First-principles data

## Zr3Bi2Ga (space group Cmcm, #63)
DFT-LDA results
remark: doubtful: it includes the strain energy of another functional's geometry
formation energy per atom: -0.36 eV atom⁻¹

## NbAu2 (space group Immm, #71)
GGA-PBEsol results
near-Fermi-level density of states (DOS, window half-width ≈ 0.2 eV): 0.524 states/eV per atom
mean carrier speed at the Fermi energy: 4.198 10⁵ m/s

## tin monocarbide (space group P-6m2, #187)
GGA-PBEsol results
formation energy per atom: 1.55 eV atom⁻¹

## La5RuSe4 (space group I4/m, #87)
r2SCAN meta-GGA results
lattice parameter a: 9.600 Å
lattice parameter c: 6.252 Å
crystal density: 6.407 g/cm^3
mean nearest-neighbor separation: 2.907 Å

## 4H-zinc(II) sulfide, (11-20) plane strained biaxially by -0.5%
DD-PBE0 results
strong-absorption onset (α = 10 μm⁻¹): 4.657 eV
reflectance (589 nm): 16.59 %
RI at 589 nm: 2.374
extinction coefficient κ (λ = 589 nm): 0.000
RI at 193 nm: 3.143
extinction coefficient κ (λ = 193 nm): 1.317
measured: unstrained ZnS (phase not stated): refractive index 2.3 (approximate)

## HfTiBr6 (space group Fm-3m)
GGA-PBEsol results
remark: not the ground state
atomic volume: 34.7 Å3/atom

## ScCsTe2O8 (space group P-3m1, #164), fixed ScCsSe2O8 cell
HSE06 hybrid DFT results
average electron effective mass: 0.55 m_0

## Hf3TaS2Te5Se (space group Pm, #6), (010) plane strained biaxially by -1.5%
r2SCAN+D3(BJ) results
atomic volume: 26.6 Å3/atom

## Al3ScO6 (space group R-3, #148)
GGA-PBEsol results
atomic volume: 9.7 Å3/atom

## MnFe2Co (space group I4/mmm, #139)
SevenNet-l3i5 (machine-learned potential) results
bulk elastic modulus: 193 GPa

## TiCoNi2Al4 (space group P4/mmm, #123)
HSE06 hybrid DFT results
near-Fermi-level density of states (DOS, window half-width ≈ 0.2 eV): 0.248 states/eV per atom

## Li4Ge2S5O (space group Cm, #8)
HSE06 hybrid DFT results
formation energy per atom: -1.06 eV atom⁻¹

## Mg4Ta2Pd3Pt3 (space group P4/mmm, #123)
r2SCAN meta-GGA results
near-Fermi-level density of states (DOS, window half-width ≈ 0.4 eV): 0.421 states/eV per atom

## ordered MgZn0.75Cd0.25LaIn (space group P-43m, #215)
GGA-PBEsol results
formation energy per atom: -0.34 eV atom⁻¹

## WCu8 (space group I4/mmm, #139)
HSE12s results
near-Fermi-level density of states (DOS, window half-width ≈ 0.2 eV): 0.391 states/eV per atom

## cubic BaZrO3 (space group Pm-3m), started as P4/mbm
BLYP results
total energy with respect to the I4/mcm structure: 0.070 meV atom⁻¹

## ordered Ta0.2Nb0.8Mo (space group P4/mmm, #123)
DFT-LDA results
remark: doubtful
near-Fermi-level density of states (DOS, window half-width ≈ 0.2 eV): 0.675 states/eV per atom

## MoFeB2 (space group Pnma, #62)
GGA-PBEsol results
atomic volume: 9.1 Å3/atom

## Ti4CrMoPt2 (space group P4/mmm, #123)
r2SCAN meta-GGA results
remark: doubtful: the cells may be in different spin or electronic states, so their differences needn't come from the stated change
formation energy per atom: -0.58 eV atom⁻¹

## PdNiPtSi2 (space group Pmc21, #26)
HSE06 hybrid DFT results
near-Fermi-level density of states (DOS, window half-width ≈ 0.2 eV): 0.102 states/eV per atom

## Pd6Cu2B (space group Fm-3m, #225)
GGA-PBEsol results
near-Fermi-level density of states (DOS, window half-width ≈ 0.2 eV): 0.656 states/eV per atom

## KInBa2Br6 (space group R3, #146)
PET-OMAD-S (machine-learned potential) results
isotropic shear modulus μ (Hill approximation): 3.12 GPa
Hill-averaged Young's modulus: 8.72 GPa
single-crystal elastic constant C11: 23.77 GPa
single-crystal elastic constant C12: 17.26 GPa
single-crystal elastic constant C13: 12.50 GPa
single-crystal elastic constant C33: 12.19 GPa

## Cs2MnFeC6N6 (space group Fm-3m, #225)
r2SCAN meta-GGA results
isotropic shear modulus μ (Hill approximation): 14.09 GPa
Hill-averaged Young's modulus: 38.92 GPa
single-crystal elastic constant C11: 108.1 GPa
single-crystal elastic constant C12: 28.17 GPa
single-crystal elastic constant C44: 5.75 GPa
highest spin moment of any atom: 4.385 Bohr magnetons

## HfTiS3Se (space group Cm)
rev-vdW-DF2 results
remark: without LO-TO splitting
ω_max(Γ): 332 cm⁻¹

## C2Cl4N3P (space group Cmcm), -2% uniaxial strain along [001]
HSE06+D3 results
remark: doubtful
average electron effective mass: 4.02 m_0

## Ti4CoCu3 (space group I4mm, #107), (001) plane strained biaxially by +1.6%
GGA-PBEsol results
near-Fermi-level density of states (DOS, window half-width ≈ 0.2 eV): 0.913 states/eV per atom
strain energy per atom: 3.493 meV atom⁻¹
mean in-plane stress σ_∥ (positive = tensile): 2.515 GPa

## C13H10N4S5 (space group C2, #5), external pressure of 1 GPa
r2SCAN+D3(BJ) results
d_max from N to its first coordination shell: 1.443 Å
(V − V_0)/V_0: -6.605 %

## Fe3MnNi8 (space group C2/m, #12)
GGA-PBEsol results
magnetic moment: 1.34 Bohr magnetons per atom

## Y2FeC2 (space group C2/m, #12), (001) plane strained biaxially by -3%
r2SCAN meta-GGA results
near-Fermi-level density of states (DOS, window half-width ≈ 0.2 eV): 0.547 states/eV per atom
spin polarization ratio near the Fermi energy: -14.25 %
highest spin moment of any atom: 1.324 Bohr magnetons

## NaSb3O4Br2 (space group Amm2, #38)
MACE-MPA-0 (machine-learned potential) results
formation energy per atom: -1.46 eV atom⁻¹

## Rh7Pt (space group Fmm2, #42)
PET-OMat-S (machine-learned potential) results
formation energy per atom: 0.04 eV atom⁻¹

## TaW5Re (space group Fmm2, #42)
r2SCAN+rVV10 results
near-Fermi-level density of states (DOS, window half-width ≈ 0.2 eV): 0.547 states/eV per atom